Formula	Space group	Method	Remark	Formation energy [eV/atom]
MgCoC4N4Se4	I-4, tetragonal	HSE06	doubtful: it includes the strain energy of another functional's geometry	0.04
Ti3Au5	P4/mmm, tetragonal	WC	doubtful: it includes the strain energy of another functional's geometry	-0.45
Ba2Pd2Ag	C2/c, monoclinic	HSE06	-	-0.57
KYFeCl6	P312, trigonal	PBEsol	-	-1.72